Simulation summary

Crystal; System; Theory; Remark; Result
a free-standing (110) film of 5 cation layers cut from polar orthorhombic (Pmn21) HfO2; indexed on a 3.4 × 5.1 × 3.8 Å cell, with 2 × (O replaced by NH) on each face per 47 Å² cell; r2SCAN+rVV10; not checked against measurements; "polar displacement at the film center normalized to the bulk value (along the bulk polar direction) 101 %; abs. IP polar displacement, cations vs. anions, film center 0.316 Å; magnitude of the out-of-plane cation–anion polar displacement at the film center 0.000 Å"
slab model of the orthorhombic Pca21 ZrO2 (001) surface (free-standing, 6 cation layers); bulk polarization along c, 1×2 supercell, OH⁻ on the positive termination and H⁺ on the negative one, each at a coverage of 3 per 53 Å² cell; r2SCAN+rVV10; not checked against measurements; "polar displacement at the film center normalized to the bulk value (along the bulk polar direction) 164 %; abs. IP polar displacement, cations vs. anions, film center 0.041 Å; polar cation shift u⊥ w.r.t. anions (film center, toward the + face) 0.475 Å"
slab model of the orthorhombic Pca21 Hf0.5Zr0.5O2 (001) surface (free-standing, 6 cation layers); polarization along the c axis, alternating Hf/Zr layers, per 26 Å² surface cell: 2 adsorbed H2O per side, 1 H⁺ moved from the positive to the negative side; r2SCAN+rVV10; not checked against measurements; "polar displacement at the film center normalized to the bulk value (along the bulk polar direction) 107 %; abs. IP polar displacement, cations vs. anions, film center 0.005 Å; polar cation shift u⊥ w.r.t. anions (film center, toward the + face) 0.311 Å"